Simulation summary

crystal & symmetry & system & functional & remark & result \\
\hline
the reaction N2H4* → 2 NH2* on Mo(110) precovered with 2.7 CH2CHCH2 per nm² & - & 1.12 nm² cell & RPBE//rev-vdW-DF2 & any barrier to entering the layer is left out & energy of the activated complex relative to the reactant in the gas phase -0.03 eV \\
transfer of one hydrogen atom from adsorbed CH$_3$C(CH$_2$)(CH$_3$)NH$_2$ to the Mo/N-terminated β-Mo$_2$N(001) surface to leave adsorbed CH$_3$C(CH$_2$)$_2$NH$_2$ & - & - & optB88-vdW//rev-vdW-DF2 & the same calculation in rev-vdW-DF2 missed its lab check & reaction barrier measured from the adsorbed reactant 0.77 eV \\
Ti(NMe2)4 adsorbed on Si(100)-(2×1), with one NH2 and one H on each dimer, and every NH2 on the same side of the row & - & undissociated, 0.85 molecules/nm² & HSE06-D3//r2SCAN+rVV10 & not checked against measurements & E$_{ads}$ (negative for stable adsorption) -0.74 eV \\
4H-carborundum & P6$_3$mc & B-O pair (B$_{C}$–O$_{i}$), 4H host, defect with charge +1 and Cs point-group symmetry & RPBE at r2SCAN's lattice & - & d(B–O) at the defect 1.391 Å \\
β-Si$_3$N$_4$(10-10) slab with 4.5 HF adsorbed per nm² of its initially bare face & - & cell area 1.32 nm² & r2SCAN+rVV10 & a rebuilt layer, which a real surface needn't reach & mean net atomic charge (Bader) of added H with 1 N neighbors 0.40 e; mean H-N bond length for added hydrogen bonded to 1 N 1.010 Å \\
hydroxylated α-cristobalite SiO$_2$(101) (single silanols, 4.9 OH/nm²) & - & N atom (in C6H16MoN3; bonded to C and Mo) of the adsorbed product of the step O-Mo(NtBu)2(NMe2)* → O-Mo(NtBu)(NMe2)(NH)* + Me2C=CH2 (earlier: Mo(NtBu)2(NMe2)2 binds at O-H and loses NMe2 as HNMe2), adsorbed at an areal density of 0.61/nm² & PBEsol ΔSCF on r2SCAN+rVV10 geometries & not checked against measurements; the product may have lower forms & core-level N 1s binding-energy shift (relative to N bonded to C and Mo in gaseous Mo(NtBu)2(NMe2)2) 1.06 eV \\
OH* on rutile TiO$_2$(110) fluorinated with 5.2 on-top and 5.2 bridging F per nm² & - & undissociated, 0.87 molecules/nm² & r2SCAN+rVV10 & not checked against measurements; a self-trapped state could be lower; the gap nearly closes, so it's sensitive to the cell and method; depends on the slab's thickness; the surface is metastable, as it has a lower form; a bond of the surface opens & E$_{ads}$ (negative for stable adsorption) -1.22 eV \\
amorphous Al$_2$O$_3$ with 7.2 OH/nm² & - & reaction PhCOOH → C7H5O2* + H* (by O-H scission; PhCOOH = benzoic acid), at a gas pressure of 10 Pa, in a 1.11 nm² simulation cell & transition-state theory on ωB97M-V//r2SCAN+rVV10 & r2SCAN+rVV10 missed its lab check on sticking probabilities; includes a surface proton's move; one patch of a glass that a learned potential made; other bonds change too; the product can fall back, so it assumes a further step that takes 1 s; the slab has a lower form & lg(r$_{net}$ / s⁻¹) per site, competing pathways excluded, T = 150 °C 1.8; lg(r$_{net}$ / s⁻¹) per site, competing pathways excluded, T = 250 °C 1.3; lg(r$_{net}$ / s⁻¹) per site, competing pathways excluded, T = 350 °C -0.8; lg(r$_{net}$ / s⁻¹) per site, competing pathways excluded, T = 450 °C -2.6 \\
CH$_2$CH$_2$CHC adsorbate on Ru(0001) & - & - & rev-vdW-DF2 & - & q$_{Bader}$(ads) -0.74 e; adsorbate-induced work function change, one adsorbate per 1.02 nm² -0.52 eV; harmonic ν$_{max}$ of the adsorbate 3014 1/cm \\
amorphous HfO$_2$ with 6.7 OH/nm² & - & reaction C4H10O3P* + H2O → BuPO3H2 + OH* at a full inhibitor layer of butylphosphonic acid (bound by BuPO3H2 + OH* → PC4H10O3* + H2O; 3.3 per nm²), at a gas pressure of 10 Pa, in a 1.19 nm² simulation cell & transition-state theory on HSE06-D3(BJ)//r2SCAN+rVV10 & r2SCAN+rVV10 missed its lab check on layers' densities and losses; one patch of a glass that a learned potential made; the saddle may be that of another motion & log10 of the back-reaction rate constant in s⁻¹ at 250 °C 11.5; log10 γ (γ = reaction probability per collision) at 250 °C -17.7 \\
Al & Fm-3m & (7 -1 1) surface, unreconstructed, vicinal to (100) & RPBE on rescaled PBEsol geometries & not checked against measurements & E$_{vac}$ − E$_F$ 4.16 eV \\
Cu & Fm-3m & Cl-S pair (Cl on Cu's site and S on Cu's site), 108-site supercell, 4.62 Å apart, on lattice sites 4.37 Å apart, sharing 2 host neighbours & RPBE on rescaled r2SCAN geometries & the same calculation in r2SCAN missed its lab check on indium's pairs in Cu and Ag; the interaction reaches far, so further shells and periodic images may matter & E$_b$ (positive if bound) -0.060 eV \\
amorphous InGaZnO4 (cooled at 270 K/ps) & - & O atom (neighbours Ga at 1.93 Å (which has 5 O), Zn at 2.04 Å (4 O), In at 2.19 Å (6 O), In at 2.22 Å (6 O)), defect-free, quenched sample 4, 1 eV broadening, energy scale calibrated to ZnO's measured peak & LAK with a full core hole on r2SCAN geometries & not checked against measurements; a learned potential made the glass & oxygen K-edge photoabsorption cross section at peak 1 of 2 1.24 Mb; absolute height of the 2nd of 2 peaks in the oxygen K-edge absorption spectrum 0.80 Mb \\
polar orthorhombic (Pca21) Hf$_{0.5}$Zr$_{0.5}$O$_2$ with Er on 6.25% of the cation sites and compensating vacancies on 1.56% of the O sites & - & (111)-oriented film at 0% biaxial strain, single Hf$_{15}$Zr$_{15}$Er$_2$O$_{63}$ special quasirandom structure & r2SCAN+rVV10 & not checked against measurements & unit-cell edge length a 5.255 Å; b-axis lattice parameter 5.057 Å; c lattice parameter 5.096 Å \\
amorphous In-Ga-Zn oxide (In:Ga:Zn = 3:1:2) & - & Zn atom (bonded to 4 O at 1.92 to 2.02 Å), defect-free, quenched sample 2 & r2SCAN with semicore states & such values missed their lab check; a learned potential made the glass & ⁶⁷Zn C_Q 11.0 MHz \\
gas-phase oxidative addition Pt(CH3)2(cod) + HCl → PtH(CH3)2(cod)Cl & - & cod: 1,5-cyclooctadiene & transition-state theory with Eckart tunneling on ωB97M-V//ωB97X-D3(BJ) & this method missed its lab check on rates; may be far slower at low pressure & log10 k at 100 °C (high-pressure limit, k in cm³ molecule⁻¹ s⁻¹) -27.5; log10 k at 200 °C (high-pressure limit, k in cm³ molecule⁻¹ s⁻¹) -24.4; log10 k at 300 °C (high-pressure limit, k in cm³ molecule⁻¹ s⁻¹) -22.4; log10 k at 400 °C (high-pressure limit, k in cm³ molecule⁻¹ s⁻¹) -20.9 \\